crystal	system	method	remark	result
cubic gallium monophosphide	(H$_{i}$ + O$_{P}$) complex, charge 0, C3v symmetry, local vibrational mode: the 4th highest of 4, in a phonon gap	DFT-r2SCAN	the cell may be too small	share of the mode's kinetic energy (on the defect's O) 0.87; share of the mode's kinetic energy (on a Ga 1.53 Å from the defect's H) 0.03; angle of the motion from a ⟨111⟩ direction (for the defect's O) 0 degrees
HfSi(210) surface reaction SiCl$_3$F* → SiCl$_3$* + F* (Si-terminated slab, cell edges b < c < a)	-	harmonic transition-state theory on rev-vdW-DF2	this method missed its lab check on barriers; the path may rise further; only an estimate, as no saddle converged; further bonds break past the saddle	log10 of the forward rate constant in s⁻¹ (200 °C) 10.8; log10 of the forward rate constant in s⁻¹ (300 °C) 11.1; log10 of the forward rate constant in s⁻¹ (400 °C) 11.2; log10 of the backward rate constant in s⁻¹ (300 °C, per site at unit coverages) -5.1; log10 of the reaction probability per collision from the gas (300 °C) -0.5
p(2×2) buckled-dimer reconstruction of clean Si(100)	band of the C-C stretch of CH3 bonded to C (mixed with the N-C stretch of CH2 bonded to C and N; N-C stretch of CH3 bonded to N; the 2nd highest in wavenumber of 3 such; one mode per cell) at the reacting site after the step Hf(NEtMe)4 → Hf(NEtMe)3* + NEtMe*, 1.2 nm² cell	DFT-PBEsol	the product may have lower forms	mean length of the stretching bonds 1.519 Å
amorphous InGaO_x (In/Ga = 1/5)	In atom (bonded to 5 O at 2.03 to 2.28 Å), defect-free, quenched sample 7	r²SCAN with semicore states	such values missed their lab check, which had only other elements; a learned potential made the glass; the sign means little, as η is near 1	quadrupole coupling C_Q of ¹¹⁵In 320 MHz